DFT results

formula; theory; remark; surface migration energy by the hopping mechanism, easiest direction [eV]
one adsorbed Rh atom on an Ru(0001) substrate; RPBE; the same calculation in r2SCAN+rVV10 missed its lab check on barriers; 0.367